First-principles data

We ran HSE on monoclinic CsYBeF6 in #11 and found that its calculated band gap Eg is 9.82 eV.
We ran HSE on tetragonal Cs2CaCuCl6 in #139 and found that its calculated band gap Eg is 2.52 eV.
When triclinic C16H14BrNO2S2 in #2 is calculated with r2SCAN+rVV10, the calculated band gap Eg is 2.13 eV.
We ran r²SCAN on orthorhombic TiCo6Al5 in #65 and found that its calculated band gap Eg is 0.00 eV.
When NpHS in P-6m2 is calculated with HSE, the calculated band gap Eg is 1.01 eV.
When trigonal NiPt2O6 in #162 is calculated with HSE, the calculated band gap Eg is 0.00 eV.
When orthorhombic Y5NiSb2 in #62 is calculated with r2SCAN+rVV10, the calculated band gap Eg is 0.00 eV.
We ran GW (G0W0@r2SCAN) on cubic Ba2MnTeO6 in #225 and found that its calculated band gap Eg is 2.26 eV.
We ran r²SCAN on hexagonal CaNi3Al2 in #191 and found that its calculated band gap Eg is 0.00 eV.
When monoclinic Ca3Al2P4 in #15 is calculated with HSE, the calculated band gap Eg is 1.93 eV.
When triclinic Gd3NCl6 in #2 is calculated with HSE, the calculated band gap Eg is 4.92 eV.
We ran HSE on monoclinic InH4F in #15 and found that its calculated band gap Eg is 0.00 eV.
We ran HSE on CsErSnI6 in P312 (remark: 4f levels left out) and found that its calculated band gap Eg is 3.51 eV.
When orthorhombic NiPt6Al in #69 is calculated with r²SCAN, the calculated band gap Eg is 0.00 eV.
We ran HSE on tetragonal FeNiAu2 in #99 and found that its calculated band gap Eg is 0.00 eV.
We ran HSE on orthorhombic Li2PdSe2 in #36 and found that its calculated band gap Eg is 1.35 eV.